Calculated properties

At the r²SCAN level, tetragonal GdRu2Si2 in I4/mmm, no. 139 shows a bulk modulus of 155 GPa.
According to r²SCAN, triclinic Fe2Co5 in P-1, no. 2 has a bulk modulus of 201 GPa.
According to r²SCAN, tetragonal Y2Ru5SnSi2 in P4/mbm, no. 127 has a bulk modulus of 179 GPa.
At the r²SCAN level, monoclinic Y2O2(SO4) in C2/c, no. 15 shows a bulk modulus of 132 GPa.
According to r2SCAN+rVV10, monoclinic La6SnAs2Te3 in C2/m, no. 12 has a bulk modulus of 61 GPa.
At the r²SCAN level, NbZnAl in Imma shows a bulk modulus of 156 GPa.
At the r2SCAN+U level, trigonal Ba3Fe2TiO9 in P-3m1, no. 164 shows a bulk modulus of 138 GPa.
At the r²SCAN level, BiSc2IrO8 in Cmmm shows a bulk modulus of 180 GPa.